Simulation summary

Compound, Symmetry, Theory, Result
LaHfPt, P4/nmm, DFT-r2SCAN, mean Bader basin volume V_Bader of La 26.1 Å³; mean Bader basin volume V_Bader of Hf 15.5 Å³; mean Bader basin volume V_Bader of Pt 34.7 Å³
RbNaCa2I6, R3, r2SCAN+rVV10, electric field gradient Vzz at Rb 2.42 ×10²¹ V/m²; (Vxx − Vyy)/Vzz at the Rb site 0.00; abs(CQ) for Rb 7.81 MHz; highest Rb NQR frequency 3.91 MHz; electric field gradient Vzz at Na 0.108 ×10²¹ V/m²; (Vxx − Vyy)/Vzz at the Na site 0.00
Mg2FeMoO6, P1, r2SCAN+U, largest on-site spin moment (sphere-integrated) 3.34 μB
Li4TiTcO6, C2, DFT-r2SCAN, Néel point 17 K; TMF 22 K; Curie–Weiss temperature -4.5 K; magnon bandwidth W 4.6 meV; highest magnon speed 1.9 km/s; magnon velocity (minimum) 1.0 km/s
Ca2Ni3PtSb4, P-4m2, DFT-r2SCAN, spectral reflectance R(λ) at 450 nm 38 %; spectral reflectance R(λ) at 550 nm 40 %; spectral reflectance R(λ) at 633 nm 50 %; spectral reflectance R(λ) at 650 nm 52 %
Pd14GaGe, Amm2, DFT-r2SCAN, 4s orbital population per Ge atom (occupied states) 1.4; centroid of the occupied Ge 4s PDOS (EF = 0) -9.29 eV; 4p orbital population per Ge atom (occupied states) 2.5; centroid of the occupied Ge 4p PDOS (EF = 0) -4.53 eV
Zr5Co6Zn, Immm, DFT-r2SCAN, ρ × λ (worst axis) 26.3 ×10⁻¹⁶ Ω m²; spin polarization P of the electric current 42 %
Sc6RuZn5, Cmmm, DFT-r2SCAN, calculated band gap 0.00 eV
ScMoO4Cl, C2/m, DFT-r2SCAN, V/N 18.9 Å^3/atom
Rb4BaPu3O12, R-3, r2SCAN+U, local magnetic moment on Pu 1.90 μB
Ta5W4Rh, P4/mmm, DFT-r2SCAN, calculated band gap 0.00 eV
TiNiAg, I4mm, DFT-r2SCAN, mean Bader basin volume V_Bader of Ti 10.0 Å³; mean Bader basin volume V_Bader of Ni 14.9 Å³; mean Bader basin volume V_Bader of Ag 18.5 Å³
Hf2WPd, P4/mmm, DFT-r2SCAN, calculated E_gap with SO coupling 0.00 eV
Ni14AlAs, P4/mmm, DFT-r2SCAN, μ_0M_s 0.53 T; degree of spin polarisation at the Fermi energy -76 %
TaFeAs, Pnma, DFT-r2SCAN, ρ × λ (worst axis) 38.4 ×10⁻¹⁶ Ω m²
Sr2AuAl7, P4mm, DFT-r2SCAN, interband ε2 at 3 eV 19; interband ε2 at 5 eV 4.3
HgGeSe, Pmn21, r2SCAN+SOC, band gap Eg including spin-orbit coupling (r2SCAN) 0.38 eV
Nb2VFe, P4/mmm, DFT-r2SCAN, mean imaginary dielectric constant ε₂ due to interband transitions at wavelengths of 800 to 2500 nm 45
C8H12MgN2O8, P21/c, r2SCAN+rVV10, 2p orbital population per O atom (occupied states) 4.9; normalized first moment of the occupied O 2p projected density of states about the VBM -3.46 eV
TaRuGa, P-62m, DFT-r2SCAN, abs(CQ) for Ga 29.7 MHz; highest Ga NQR frequency 14.9 MHz
MgMoRh2, P4/mmm, DFT-r2SCAN, (Vxx − Vyy)/Vzz at the Rh site 0.00
Y3Co2Cu, P4/mmm, DFT-r2SCAN, V/N 20.0 Å^3/atom
Au2InGaSe4, I-4, r2SCAN+rVV10, formation energy -0.34 eV/atom
C16H30Cl4N4O2U, P-1, r2SCAN+rVV10, 2p orbital population per N atom (occupied states) 3.0; normalized first moment of the occupied N 2p projected density of states about the VBM -5.50 eV; 1s orbital population per H atom (occupied states) 0.7; normalized first moment of the occupied H 1s projected density of states about the VBM -4.69 eV; 6d orbital population per U atom (occupied states) 1.8; normalized first moment of the occupied U 6d projected density of states about the VBM -2.66 eV
Ta2RuRh, I4/mmm, DFT-r2SCAN, 5d orbital population per Ta atom (occupied states) 3.8; centroid of the occupied Ta 5d PDOS (EF = 0) -2.90 eV; 4d orbital population per Ru atom (occupied states) 7.3; centroid of the occupied Ru 4d PDOS (EF = 0) -2.90 eV; 4d orbital population per Rh atom (occupied states) 8.2; centroid of the occupied Rh 4d PDOS (EF = 0) -3.34 eV
Na2AgTcF8, Cmmm, DFT-r2SCAN, NN Tc–F separation 1.93 Å; NN Ag–F separation 2.01 Å; NN Na–F separation 2.23 Å
CaFeP2O7, P-1, r2SCAN+U, largest on-site spin moment (sphere-integrated) 3.42 μB
HfMoCr4, F-43m, DFT-r2SCAN, mean Bader basin volume V_Bader of Hf 13.1 Å³; mean Bader basin volume V_Bader of Mo 17.5 Å³; mean Bader basin volume V_Bader of Cr 13.0 Å³
Al2AmSi2O8, P-3c1, DFT-r2SCAN, density of states effective mass for electrons 0.28 m₀; NC (300 K) 3.7e+18 cm^-3; gap to the next-higher conduction band in the same spin channel 0.56 eV; ΔE from CBM to opposite-spin CBM 0.26 eV; hole density-of-states effective mass 33 m₀; hole effective density of states (Nv) at room temperature 4.7e+21 cm^-3
In3Te, R-3m, r2SCAN+rVV10, ρ × λ (worst axis) 15.1 ×10⁻¹⁶ Ω m²
Cs6H2BrF3, C2/m, r2SCAN+rVV10, hull distance 45 meV atom⁻¹; energy of cohesion 2.98 eV/atom; theoretical density 4.13 g cm⁻³
AgPd2Se4, Fd-3m, DFT-r2SCAN, 4d orbital population per Ag atom (occupied states) 9.7; centroid of the occupied Ag 4d PDOS (EF = 0) -4.38 eV; 4d orbital population per Pd atom (occupied states) 8.8; centroid of the occupied Pd 4d PDOS (EF = 0) -3.99 eV; 4p orbital population per Se atom (occupied states) 4.4; centroid of the occupied Se 4p PDOS (EF = 0) -3.68 eV